First-principles data

compound, space group, system, functional, result
Co₃NiFe₈, Pm-3m, "In dopant on a Fe site, 1 in 16", AM05, mean density of states in a window of roughly ±0.4 eV centred on EF 0.888 states/eV per atom; spin polarization near EF -50.07 %; total spin moment per cell 50.29 μB; max. atomic spin moment ms 2.687 μB
Ge₄SSe₇, C2, "neutral vacancy on the Ge sublattice (next to 4 Se), 36-atom cell, from the pure elements", DFT (PBE), E_f 2.2 eV